First-principles data

[r²SCAN] germanium arsenide (I4mm): states at the Fermi level per eV per atom of its element (Ge 4s) = 0.085, states at the Fermi level per eV per atom of its element (Ge 4p) = 0.17, states at the Fermi level per eV per atom of its element (As 4s) = 0.031, states at the Fermi level per eV per atom of its element (As 4p) = 0.18
[r²SCAN] Sn2NiY2 (C2/m): states at the Fermi level per eV per atom of its element (Y 4d) = 0.89, states at the Fermi level per eV per atom of its element (Ni 3d) = 0.55, states at the Fermi level per eV per atom of its element (Sn 5s) = 0.019, states at the Fermi level per eV per atom of its element (Sn 5p) = 0.25
[r²SCAN] Pt2Mn (Cmcm): states at the Fermi level per eV per atom of its element (Mn 3d) = 0.22, states at the Fermi level per eV per atom of its element (Pt 5d) = 0.65
[r²SCAN] AuPd4Fe3 (Pmma): states at the Fermi level per eV per atom of its element (Fe 3d) = 0.74, states at the Fermi level per eV per atom of its element (Pd 4d) = 0.20, states at the Fermi level per eV per atom of its element (Au 5d) = 0.12
[r²SCAN] In2ZnCu4Ti (P4/mmm): states at the Fermi level per eV per atom of its element (Ti 3d) = 1.15, states at the Fermi level per eV per atom of its element (Cu 3d) = 0.079, states at the Fermi level per eV per atom of its element (Zn 3d) = 0.005, states at the Fermi level per eV per atom of its element (In 5s) = 0.026, states at the Fermi level per eV per atom of its element (In 5p) = 0.21
[r²SCAN] Al4CoY2Si2 (I4/mmm): states at the Fermi level per eV per atom of its element (Y 4d) = 0.47, states at the Fermi level per eV per atom of its element (Co 3d) = 0.29, states at the Fermi level per eV per atom of its element (Al 3p) = 0.089, states at the Fermi level per eV per atom of its element (Si 3p) = 0.10
[r²SCAN] Al5Sr5Ge (P-6m2): states at the Fermi level per eV per atom of its element (Sr 4d) = 0.32, states at the Fermi level per eV per atom of its element (Al 3p) = 0.34, states at the Fermi level per eV per atom of its element (Ge 4s) = 0.010, states at the Fermi level per eV per atom of its element (Ge 4p) = 0.44
[r²SCAN] Ni12Hf3Sc (P4/mmm): states at the Fermi level per eV per atom of its element (Sc 3d) = 0.054, states at the Fermi level per eV per atom of its element (Hf 5d) = 0.061, states at the Fermi level per eV per atom of its element (Ni 3d) = 0.24
[r²SCAN] TiTa2Pt (Ama2): states at the Fermi level per eV per atom of its element (Ti 3d) = 0.47, states at the Fermi level per eV per atom of its element (Ta 5d) = 0.46, states at the Fermi level per eV per atom of its element (Pt 5d) = 0.21
[r²SCAN] Ga4Zr3Y2 (P21/c): states at the Fermi level per eV per atom of its element (Y 4d) = 0.65, states at the Fermi level per eV per atom of its element (Zr 4d) = 0.82, states at the Fermi level per eV per atom of its element (Ga 4s) = 0.009, states at the Fermi level per eV per atom of its element (Ga 4p) = 0.24
[r2SCAN+U+rVV10] V4RbCl11 (Pmma): states at the Fermi level per eV per atom of its element (V 3d) = 0.56, states at the Fermi level per eV per atom of its element (Cl 3p) = 0.039
[r²SCAN] La2PtGe3 (Fmmm): states at the Fermi level per eV per atom of its element (La 5d) = 0.93, states at the Fermi level per eV per atom of its element (La 4f) = 0.086, states at the Fermi level per eV per atom of its element (Pt 5d) = 0.27, states at the Fermi level per eV per atom of its element (Ge 4s) = 0.016, states at the Fermi level per eV per atom of its element (Ge 4p) = 0.20
[r²SCAN] Na5TeO6 (C2/m): states at the Fermi level per eV per atom of its element (Te 5s) = 0.00, states at the Fermi level per eV per atom of its element (Te 5p) = 0.001, states at the Fermi level per eV per atom of its element (O 2p) = 1.08
[r²SCAN] InPd9Ti2 (P4/mmm): states at the Fermi level per eV per atom of its element (Ti 3d) = 0.49, states at the Fermi level per eV per atom of its element (Pd 4d) = 0.18, states at the Fermi level per eV per atom of its element (In 5s) = 0.061, states at the Fermi level per eV per atom of its element (In 5p) = 0.15
[r²SCAN] MnRh2Ga3 (P4/mmm): states at the Fermi level per eV per atom of its element (Mn 3d) = 0.45, states at the Fermi level per eV per atom of its element (Rh 4d) = 0.25, states at the Fermi level per eV per atom of its element (Ga 4s) = 0.061, states at the Fermi level per eV per atom of its element (Ga 4p) = 0.15
[r²SCAN] Al3Ru2La3 (C2/m): states at the Fermi level per eV per atom of its element (La 5d) = 0.40, states at the Fermi level per eV per atom of its element (La 4f) = 0.073, states at the Fermi level per eV per atom of its element (Ru 4d) = 0.48, states at the Fermi level per eV per atom of its element (Al 3p) = 0.37
[r²SCAN] Sc2IrCu (P4/mmm): states at the Fermi level per eV per atom of its element (Sc 3d) = 0.51, states at the Fermi level per eV per atom of its element (Ir 5d) = 0.17, states at the Fermi level per eV per atom of its element (Cu 3d) = 0.12
[r²SCAN] CuMg3Y2 (P63/mmc): states at the Fermi level per eV per atom of its element (Y 4d) = 1.75, states at the Fermi level per eV per atom of its element (Cu 3d) = 0.10
[r²SCAN] Al4PtPdY2 (Amm2): states at the Fermi level per eV per atom of its element (Y 4d) = 0.61, states at the Fermi level per eV per atom of its element (Pd 4d) = 0.10, states at the Fermi level per eV per atom of its element (Pt 5d) = 0.13, states at the Fermi level per eV per atom of its element (Al 3p) = 0.26
[r²SCAN] Sc2NiIn (P4/mmm): states at the Fermi level per eV per atom of its element (Sc 3d) = 0.54, states at the Fermi level per eV per atom of its element (Ni 3d) = 0.45, states at the Fermi level per eV per atom of its element (In 5s) = 0.028, states at the Fermi level per eV per atom of its element (In 5p) = 0.28
[r²SCAN] CoFeHfSc (P4mm): states at the Fermi level per eV per atom of its element (Sc 3d) = 0.17, states at the Fermi level per eV per atom of its element (Hf 5d) = 0.14, states at the Fermi level per eV per atom of its element (Fe 3d) = 0.25, states at the Fermi level per eV per atom of its element (Co 3d) = 0.095
[r²SCAN] Zn2Pd8Zr (C2/m): states at the Fermi level per eV per atom of its element (Zr 4d) = 0.85, states at the Fermi level per eV per atom of its element (Pd 4d) = 0.33, states at the Fermi level per eV per atom of its element (Zn 3d) = 0.010
[r²SCAN] Ni5Y2P3 (Cmc21): states at the Fermi level per eV per atom of its element (Y 4d) = 0.53, states at the Fermi level per eV per atom of its element (Ni 3d) = 0.52, states at the Fermi level per eV per atom of its element (P 3p) = 0.26
[r²SCAN] OsZnCa2O6 (P21/c): states at the Fermi level per eV per atom of its element (Ca 3d) = 0.043, states at the Fermi level per eV per atom of its element (Zn 3d) = 0.022, states at the Fermi level per eV per atom of its element (Os 5d) = 1.34, states at the Fermi level per eV per atom of its element (O 2p) = 0.24